Simulation summary

MgCu5 in Cmmm, on the lattice of MgNi5 | MACE-MPA-0 (machine-learned potential) | lowest optical phonon at the zone centre (negative if imaginary) 157.0 cm⁻¹
Ti2ZrWN4 in Pmm2 | GGA-PBEsol | formation energy -1.5 eV/atom
InRhIrTi in I-4m2 | optB88-vdW (remark: without LO-TO splitting) | highest zone-center phonon frequency 228 cm-1
Ga3InP2As2 in Cm | GFN1-xTB (tight binding) (remark: without LO-TO splitting) | highest zone-center phonon frequency 339 cm-1
AlGa4In2P7 in Imm2 | r²SCAN (remark: without LO-TO splitting) | highest zone-center phonon frequency 452 cm-1
ZnIn2GeO6 in R3 | MACE-MPA-0 (machine-learned potential) | elastic constant C44 41.39 GPa | Poisson's ratio (Hill average) 0.270 | longitudinal speed of sound in a polycrystal 5.087 km/s | transverse speed of sound in a polycrystal 2.855 km/s | elastic Debye temperature 416.5 K
Ni2BaP2 in I4/mmm, ε_biax = +2.4% in the (001) plane | HSE | density of states within about 0.2 eV of the Fermi level 0.459 states/eV per atom | energy relative to the unstrained cell 12.22 meV/atom | mean in-plane stress, positive in tension 4.306 GPa
InTi2HfB in P4/mmm | BEEF-vdW | volume 17 Å³/atom